Simulation summary

When the manganese–boron complex (Mn$_\text{Ga}$–B$_\text{Ga}$) in wurtzite gallium(III) nitride (P6$_{3}$mc, No. 186) (charge 0, C1 symmetry, local vibrational mode: the 6th highest of 9, in a phonon gap) is calculated with r2SCAN meta-GGA, the angle of the motion from the c axis (for the defect's B) is 84 degrees.